First-principles data

Task: estimate the r2SCAN+rVV10 result for a (110) slab of MgB4O7 (space group Pmn21, orthorhombic).
Answer: surface energy γ 0.53 J/m^2

Q: What does r2SCAN+rVV10 give for Pt2TeSe4 (space group P-1, triclinic)?
A: The ρ_calc is 8.20 g/cc, the energy relative to competing phases is 23 meV/atom and the cohesive energy per atom is 4.01 eV per atom.

Q: What does r2SCAN+U give for CuCo2FeO5 (space group Cm)?
A: The ρ_calc is 5.74 g/cc and the energy relative to competing phases is 143 meV/atom.

Task: estimate the r2SCAN+rVV10 result for a (001) slab of α-V2O5 (space group Pmmn, orthorhombic).
Answer: surface energy γ 0.26 J/m^2

Q: What does r2SCAN give for Al2Fe4MgSi (space group P4/mmm, tetragonal)?
A: The ρ_calc is 5.31 g/cc, the energy relative to competing phases is 118 meV/atom, the cohesive energy per atom is 4.15 eV per atom and the Fermi-level density of states is 0.25 per eV per atom.

Q: What does r2SCAN+U give for WNi2O5 (space group P-1, triclinic)?
A: The E_f is -1.72 eV per atom.

Q: What does r2SCAN+U give for FeOF (space group P63/mmc, hexagonal)?
A: The ρ_calc is 4.08 g/cc and the energy relative to competing phases is 94 meV/atom.
When FeOF (rutile, P42/mnm) is measured, the density is 4.56 g/cm³ (X-ray density, X-ray cell).

Q: What does r2SCAN give for TiAg2O3 (space group Cmc21, orthorhombic)?
A: The ion-clamped dielectric constant (r²SCAN) is 4.93.

Q: What does r2SCAN give for InCd2SbTe2 (space group Imm2, orthorhombic)?
A: The ρ_calc is 5.61 g/cc and the energy relative to competing phases is 27 meV/atom.

Q: What does r2SCAN+U give for BiCrGeO5 (space group Pbam)?
A: The ρ_calc is 7.35 g/cc and the energy relative to competing phases is 2 meV/atom.

Q: What does r2SCAN+rVV10 give for SnHgGeAs2 (space group Imma, orthorhombic)?
A: The ρ_calc is 6.60 g/cc, the energy relative to competing phases is 112 meV/atom, the cohesive energy per atom is 2.83 eV per atom and the Fermi-level density of states is 0.16 per eV per atom.

Q: What does r2SCAN+rVV10 give for SnCrAuTe5 (space group Cmmm, orthorhombic)?
A: The average volume per atom is 26.9 Å³ per atom.